Within rev-vdW-DF2, the band of the antisymmetric Ge-H stretch of GeH3 bonded to Si (2 modes per cell) at the reacting site after the step GeH4(g) → GeH3* + H* (at the two atoms of one dimer (bare Si and bare Si)) on bare Si(001)-2×1 (2.4 nm² cell) (remark: not checked against measurements; the product may have lower forms) is found to have an infrared intensity (per cell, field normal to the surface) of 19 km/mol.
Within DFT-r2SCAN, a Zn atom (bonded to 4 O; 3.18 Å from the defect) at an O vacancy holding two H (charge 0; as two H on metals; the missing O was bonded to 3 In and 1 Ga; nearest metals Ga at 1.7 Å, In at 2.1 Å, In at 2.3 Å, In at 2.6 Å and Zn at 3.4 Å) in InGaZnO$_{4}$ (amorphous) (remark: not checked against measurements; a learned potential made the glass; with the core hole its sign may differ) is found to have an initial-state Zn 1s binding-energy shift (relative to its element's mean in the defect-free film) of 0.01 eV and an initial-state Zn 1s binding-energy shift (relative to the same atom without the defect) of 0.11 eV.
SeO$_{2}$Br$_{2}$⁺ → O⁺ + SeOBr$_{2}$ in the gas phase was studied in ωB97M-V//ωB97X-D3(BJ) (remark: not checked against measurements; the ion is at best metastable), where its dissociation energy at 0 K equals 4.98 eV.
Within rev-vdW-DF2//r2SCAN+rVV10, the reaction O-H* + Hf(OtBu)4 → O-Hf(OtBu)3* + tBuOH (Hf(OtBu)4 = tetrakis(tert-butoxo)hafnium) on amorphous Al2O3 with 7.2 OH per nm² (2.22 nm² cell) (remark: r2SCAN+rVV10 missed its lab check on barriers; an approximate top, which may be no true saddle; one patch of a glass that a learned potential made; other bonds change too; the slab has a lower form) is found to have a transition-state energy (relative to the separated reactants) of -1.50 eV.
The reaction [C8H10O2Si]H* + RuO4 → [C8H10O2Si]ORuO2(OH)* at a full inhibitor layer of trimethoxy(phenyl)silane (bound by SiPh(OMe)3 + H* → SiC8H11O2* + CH4O; 2.1 per nm²) on amorphous SiO$_{2}$ with 4.1×10¹⁴ OH/cm² (1.45 nm² cell) was studied in HSE06-D3(BJ)//r2SCAN+rVV10 (remark: not checked against measurements; its electronic state is in doubt; one patch of a glass that a learned potential made; the slab has a lower form), where its transition-state energy (relative to the separated reactants) equals 0.27 eV and its activation barrier (from the adsorbed state) equals 0.82 eV.
Within CCSD(T)//ωB97X-D3(BJ), the gas-phase dissociative ionization e⁻ + Ru(MeCp) → Ru + MeCp⁺ + 2 e⁻ (remark: not checked against measurements; some of this molecule's thresholds have a large triples correction; an atom's spin-orbit lowering may be too small; a ground state's spin is unsure) is found to have a thermochemical threshold energy at 0 K of 11.48 eV.
A C atom (bonded to H, N and C, and to Si of the surface) of intact adsorbed pyrrole on bare CoSi$_{2}$(111) slab whose topmost trilayer is Si–Co–Si (coverage 0.91 per nm²) was studied in r2SCAN ΔSCF on r2SCAN+rVV10 geometries (remark: not checked against measurements), where its core-level C 1s binding-energy shift (relative to C bonded to H, N and C in gaseous pyrrole, after adding the adsorbate-free surface's work function) equals -0.05 eV, its initial-state part of the C 1s shift (relative to C bonded to H, N and C in gaseous pyrrole, after adding the adsorbate-free surface's work function) equals 2.48 eV and its final-state (screening) part of the C 1s shift (relative to C bonded to H, N and C in gaseous pyrrole, after adding the adsorbate-free surface's work function) equals -2.53 eV.
An O atom (bonded to 3 Ga; 2.53 Å from the defect) at interstitial H (charge -1; as a hydroxyl; nearest metals Zn at 2.3 Å, Ga at 2.4 Å, Ga at 2.4 Å, In at 2.8 Å and In at 3.2 Å) in a-In–Ga–Zn–O with cation ratio In:Ga:Zn = 1:3:2 was studied in HSE06 on r2SCAN geometries (remark: such values missed their lab check; a learned potential made the glass; metals trap two of the electrons, and in HSE06 such forms are almost never as stable as charge +1; includes a lasting rearrangement of the glass), where its quadrupole coupling C_Q of ¹⁷O equals 4.18 MHz.
Within DFT-HSE06, Sc on Si's site in 3C-SiC [F-43m] (charge -1) (remark: from a small supercell, whose images affect the defect strongly) is found to have a distance from Sc to C (the 4 nearest C) of 2.09 Å and a stretching force constant between Sc and C (the 4 nearest C) of 11.6 eV/Å².
Within r2SCAN-D4/SMD//B3LYP-D4, the aqueous Si-Si cleavage reaction between HF and the Si(SiH$_{3}$)$_{3}$-SiH$_{3}$ cluster model of silicon (3 further explicit waters, etchant at 1 mol/L, an alternative to the lowest path found, direct path with no adduct) (remark: this method missed its lab check) is found to have a Gibbs energy barrier at 25 °C (largest rise from the reactants or any minimum reached first) of 150.3 kJ/mol.
Within PBE0-D3(BJ), the gas-phase reaction TiF3(OH) → TiF3 + OH is found to have a Ti-O distance to the leaving ligand in the reactant of 1.766 Å, a total Wiberg-Mayer bond order to the leaving ligand of 1.08, a relaxed force constant of the bond that breaks of 388 N/m, a Bader charge on the leaving ligand in the reactant of -0.54 e and an electronic dissociation energy to unrelaxed fragments of 474 kJ/mol.
Within B2GP-PLYP-D3(BJ)//ωB97X-D3(BJ), the gas-phase dissociative ionization e⁻ + TiCp(NH2)3 → Ti(NH2)3 + Cp⁺ + 2 e⁻ (remark: not checked against measurements) is found to have a thermochemical threshold energy at 0 K of 11.76 eV.
Within PBEsol on r2SCAN geometries, an interstitial Sr impurity in hydrogenated silicon carbonitride dielectric (amorphous SiCN:H, [H] = 39 at.%) (charge +2, Fermi level at mid-gap, mean over cells' lowest sites) (remark: not checked against measurements; the glass is a bond-switching model; the glass settled further in some cells) is found to have a solution energy (against bulk Sr) of -0.08 eV and a solution energy (against a free Sr atom) of -1.89 eV.
a vacuum-separated HfO$_{2}$ (210) slab containing 8 cation planes and constructed from the antipolar orthorhombic structure (space group Pbca) (indexed on a 10.0 × 5.2 × 5.0 Å cell, bare) was studied in LDA on r2SCAN+rVV10 geometries (remark: not checked against measurements), where its surface energy (mean of both faces) equals 1.86 J/m², its energy relative to the bulk monoclinic (P21/c) phase equals 556.6 meV per cation, its energy of the crystal that it was cut from relative to the bulk monoclinic (P21/c) phase equals 28.9 meV per cation and its magnitude of the difference between its faces' vacuum levels equals 0.00 eV.
Within ωB97M(2) with measured sublimation enthalpies and rev-vdW-DF2's formation energy of the solid, the reaction Ir(CH2CHCH2)3(g) + 3/2 Al(CH3)2Cl(g) → IrAl(s) + 1/2 AlCl3(g) + 3 CH3CHCH2(g) + 3/2 C2H2(g) + 3/2 H2(g) (remark: the same calculation in ωB97M-V missed its lab check) is found to have a reaction enthalpy at 298 K of 1.58 eV.
GeH4 adsorbed on Si$_{0.5}$Ge$_{0.5}$(100)(2×1) at 1 ML Cl coverage (one Cl on each dimer atom) (1.22 nm² cell) was studied in ωB97M-V//r2SCAN+rVV10 (remark: not checked against measurements; one random arrangement of the alloy), where its molecular adsorption energy (negative if bound) equals -0.16 eV.
A neutral Ge atom on Ga's site in clean GaN (10-10) facet (1.32 nm² cell) was studied in r2SCAN+rVV10 (remark: the reference has a trapped carrier, so it depends on that one's depth), where its mean length of the Ge atom's bonds to the host (in the top atomic layer) equals 1.90 Å, its mean length of the Ge atom's bonds to the host (in the second atomic layer) equals 1.86 Å, its mean length of the Ge atom's bonds to the host (in the third atomic layer) equals 1.88 Å, its mean length of the Ge atom's bonds to the host (in the fourth atomic layer) equals 1.88 Å and its mean length of the Ge atom's bonds to the host (in the sixth atomic layer) equals 1.88 Å.
outward H diffusion at NiAl(110) (Al/Ni termination) (1.4 H atoms/nm², from its most stable site up to 2.15 Å deep to that on the surface) was studied in BEEF-vdW on rescaled rev-vdW-DF2 geometries (remark: not checked against measurements), where its overall barrier (without zero-point energy) equals 0.31 eV.
A Ga atom (bonded to 5 O; 3.66 Å from the defect) at an O vacancy (charge +2; the missing O was bonded to 3 In; nearest metals In at 2.3 Å, In at 2.4 Å, In at 2.7 Å, Ga at 3.0 Å and Zn at 3.1 Å) in a-In–Ga–Zn–O with cation ratio In:Ga:Zn = 4:2:3 was studied in LAK on r2SCAN geometries (remark: such values missed their lab check; a learned potential made the glass; includes a lasting rearrangement of the glass), where its quadrupole coupling C_Q of ⁷¹Ga equals 7.5 MHz.
Mo1 Ni1 P2 [P6$_{3}$/mmc] (r2SCAN structure) was studied in DFT-PBEsol, where its ballistic conductance per area (across the (0001) plane) equals 0.380 ×10¹⁵ S/m², its ballistic conductance per area (across the (10-10) plane) equals 0.383 ×10¹⁵ S/m², its ballistic conductance per area (across the (11-20) plane) equals 0.375 ×10¹⁵ S/m² and its ballistic conductance per area (across the (10-11) plane) equals 0.387 ×10¹⁵ S/m².
Within scalar-relativistic r2SCAN, the nickel–tin neutral-atom pair in isolation (lowest electronic state found, spin-unrestricted) is found to have an expectation value of S² (0.3 Å apart) of 0.00, an expectation value of S² (0.35 Å apart) of 2.01, an expectation value of S² (0.4 Å apart) of 0.00, an expectation value of S² (0.45 Å apart) of 2.01, an expectation value of S² (0.5 Å apart) of 2.01 and an expectation value of S² (0.6 Å apart) of 2.01.
the reaction 2 Ni(acac)2(g) + SiCl4(g) + 4 H2(g) → Ni2Si(s) + 4 CH3C(O)CHCCH2(g) + 4 HCl(g) + 4 H2O(g) (acac: acetylacetonate) was studied in RPBE//rev-vdW-DF2 (remark: this method missed its lab check, putting depositions too far uphill), where its electronic reaction energy equals 6.52 eV, its reaction free energy with each gas at 1 bar (200 °C) equals 1.54 eV, its reaction free energy with each gas at 1 bar (300 °C) equals 0.53 eV and its reaction free energy with each gas at 1 bar (400 °C) equals -0.47 eV.
F on O's site in amorphous In-Ga oxide (In:Ga = 1:5) (at an O site originally bonded to Ga at 1.85 Å, Ga at 1.85 Å, Ga at 1.89 Å, Fermi level at the conduction band minimum, against ½F2 and ½O2) was studied in DD-PBE0 (remark: a learned potential made the glass; not checked against measurements; one site in one model; the ion has left its site, so it's more like an interstitial near a neutral vacancy), where its formation energy (charge -1) equals 0.39 eV.
Zn-V co-doped wurtzite AlN with 25% Zn and 12.5% V on the cation sites (stress-free, one quasi-random Al30Zn12V6N48 cell, uniform polarization reversal through the layered hexagonal structure) was studied in HSE06 on r2SCAN+rVV10 geometries (remark: not checked against measurements), where its switching barrier equals 190.6 meV per formula unit.